Sn2GeSi [P3m1] was studied in DFT-LDA, where its density of states within about 0.4 eV of the Fermi level equals 0.253 states/eV per atom. AlNbHfC [P-3m1] was studied in WC, where its density of states within about 0.4 eV of the Fermi level equals 0.343 states/eV per atom.